Calculated properties

Q: What does ωB97X-D3(BJ) give for gaseous Hf(NMe2)3(NSi2H6)⁻ (doublet, anion of: tris(dimethylamido)(disilylamido)hafnium) (remark: the ion is at best metastable)?
A: The max Hirshfeld ρ_spin (one NMe2 ligand) is 0.09 and the Hirshfeld spin population on the disilylamido ligand is 0.09.